First-principles data

Task: estimate the r²SCAN result for BaSrMo$_2$O$_6$ (Fm$\bar{3}$m).
Answer: density 6.54 g/cm3, formation energy ΔE$_{cp}$ relative to the most competing phases 5 meV per atom, E$_{coh}$ per atom 5.85 eV atom⁻¹ and Fermi-level density of states 0.29 per eV per atom